At the GGA-PBEsol level, Mg$_3$PI$_3$ [Pm] shows a modulus of rigidity (Hill average) of 8.29 GPa, an E$_{Hill}$ of 21.74 GPa, a Poisson's ratio from the Hill-averaged bulk and shear moduli of 0.311, an isotropic aggregate V$_P$ of 2.981 km/s and a v$_t$ (polycrystal) of 1.562 km/s.
At the HSE level, Al$_2$AuZr [P4/mmm] shows a single-crystal elastic constant C13 of 85.04 GPa, a single-crystal elastic constant C33 of 192.0 GPa, a single-crystal elastic constant C44 of 77.60 GPa, a Poisson's ratio from the Hill-averaged bulk and shear moduli of 0.270, an isotropic aggregate V$_P$ of 5.144 km/s and a v$_t$ (polycrystal) of 2.889 km/s.